Simulation summary

* aluminium nitride, germanium–lithium defect pair (Ge_{Al}–Li_{Al}), charge +1, spin 1, about C1 symmetry, nucleus: Al with 4 N at 1.87 to 1.90 Å, 4.62 Å from the atom with the most spin: r2SCAN on HSE06 geometries (remark: the ground state is unsure; the isotropic part lacks core polarization) isotropic component of the aluminum-27 hyperfine interaction -12.3 MHz, ²⁷Al dipolar hyperfine coupling b (A∥ = a_iso + 2b) 0.38 MHz